| Compound | Case | Theory | Remark | C_Q(¹⁷O) [MHz] | Asymmetry parameter of the nuclear quadrupole interaction |
|---|---|---|---|---|---|
| amorphous indium-zinc oxide (5:1 In:Zn) | O atom (neighbours Zn at 2.00 Å (which has 4 O), In at 2.06 Å (4 O), In at 2.18 Å (6 O), In at 2.33 Å (6 O); 3.22 Å from the defect) at an O vacancy (charge 0; the missing O was bonded to 3 In and 1 Zn; nearest metals In at 1.8 Å, Zn at 2.4 Å, In at 2.6 Å, In at 2.7 Å and In at 3.0 Å) | LAK on r2SCAN geometries | such values missed their lab check; a learned potential made the glass; it may ionize in a larger cell | -2.76 | 0.77 |